DFT results

Within HSE06-D3(BJ)//r2SCAN+rVV10, the etch step (*O)3SiCl + HF(g) + H2O(g) → (*O)2SiClF + *OH + H2O(g) (HF breaking the Si-O back bond, with H2O as the proton's relay) on α-cristobalite SiO2(101) with a surface Cl concentration of 4.9 × 10¹⁴ atoms/cm² (1.63 nm² cell) (remark: not checked against measurements) is found to have an energy change on co-adsorbing the two unreacted molecules (negative means bound) of -0.71 eV, an E_rxn (non-interacting products minus non-interacting reactants) of 0.64 eV and an energy of the separated products relative to the separated reactants for the best site found of -0.22 eV.